First-principles data

Task: estimate the ωB97X-D3(BJ) result for the gas-phase reaction BBr₃ + CH₃SH → BBr₂SCH₃ + HBr.
Answer: B-S distance (new bond in the first product) 1.77 Å, B-S Mayer bond order (new bond in the first product) 1.46, Hirshfeld charge on the B in the first product 0.06 e, H-Br distance (new bond in the second product) 1.42 Å and H-Br Mayer bond order (new bond in the second product) 0.99